DFT results

Calculations on Cu6 Mg1 Zn6 (space group No. 191) with PET-MAD-S 1.6 (machine-learned potential) yield a polycrystalline shear modulus in the Voigt-Reuss-Hill approximation of 36.39 GPa, an E_Hill of 97.86 GPa, an elastic stiffness c11 of 165.2 GPa, an elastic stiffness c12 of 87.94 GPa, an elastic stiffness c13 of 58.22 GPa and an elastic stiffness c33 of 206.2 GPa. With SevenNet-0 (machine-learned potential), we obtain for aluminium sulfide (space group No. 109) a polycrystalline shear modulus in the Voigt-Reuss-Hill approximation of 15.90 GPa, an E_Hill of 40.27 GPa, an elastic stiffness c11 of 69.73 GPa, an elastic stiffness c12 of 12.31 GPa, an elastic stiffness c13 of 12.60 GPa and an elastic stiffness c33 of 47.56 GPa. Calculations on KNa2YBr3Cl3 (space group P1) with PET-MAD-S 1.6 (machine-learned potential) yield a polycrystalline shear modulus in the Voigt-Reuss-Hill approximation of 6.42 GPa, an E_Hill of 17.11 GPa, a maximum zone-centre vibrational frequency of the computational cell of 255.1 cm⁻¹, an excess enthalpy over a mechanical mixture of R3 KNa2YCl6 and R3 KNa2YBr6 of 0.903 meV/atom, a polycrystalline Poisson's ratio ν (Hill average) of 0.332 and a speed of sound (longitudinal, polycrystalline) of 3.021 km s⁻¹. With PET-MAD-S 1.6+D3(BJ) (machine-learned potential), we obtain for PoSbBr (space group P3m1) a polycrystalline shear modulus in the Voigt-Reuss-Hill approximation of 13.38 GPa, an E_Hill of 34.75 GPa, an elastic stiffness c11 of 49.99 GPa, an elastic stiffness c12 of 16.61 GPa, an elastic stiffness c13 of 21.46 GPa and an elastic stiffness c33 of 39.76 GPa. With PBEsol, we obtain for Al3 Cu3 Ni2 (space group No. 189) a polycrystalline shear modulus in the Voigt-Reuss-Hill approximation of 72.49 GPa, an E_Hill of 187.7 GPa, an elastic stiffness c11 of 248.2 GPa, an elastic stiffness c12 of 117.5 GPa, an elastic stiffness c13 of 102.1 GPa and an elastic stiffness c33 of 233.7 GPa. With PET-MAD-S 1.6 (machine-learned potential), we obtain for Al2 Ga4 P3 Sb3 (space group No. 8) a polycrystalline shear modulus in the Voigt-Reuss-Hill approximation of 37.38 GPa, an E_Hill of 93.34 GPa, a polycrystalline Poisson's ratio ν (Hill average) of 0.248 and a theoretical Vickers hardness (Hv, empirical model) of 5.644 GPa. With MACE-MPA-0 (machine-learned potential), we obtain for Ag1 Au3 In4 Sn4 (space group No. 215) a polycrystalline shear modulus in the Voigt-Reuss-Hill approximation of 15.52 GPa, an E_Hill of 42.76 GPa, a maximum zone-centre vibrational frequency of the computational cell of 132.2 cm⁻¹, an excess enthalpy over a mechanical mixture of F-43m AgInSn and F-43m AuInSn of 1.500 meV/atom, a polycrystalline Poisson's ratio ν (Hill average) of 0.377 and a speed of sound (longitudinal, polycrystalline) of 2.984 km s⁻¹. Calculations on B1 C1 In2 Ni2 Rh4 (space group No. 139) with HSE06 yield a polycrystalline shear modulus in the Voigt-Reuss-Hill approximation of 59.52 GPa, an E_Hill of 163.6 GPa, a maximum zone-centre vibrational frequency of the computational cell of 717.4 cm⁻¹, an excess enthalpy over a mechanical mixture of P4/mmm Rh2NiInB and P4/mmm Rh2NiInC of 0.697 meV/atom, a polycrystalline Poisson's ratio ν (Hill average) of 0.374 and a speed of sound (longitudinal, polycrystalline) of 5.420 km s⁻¹.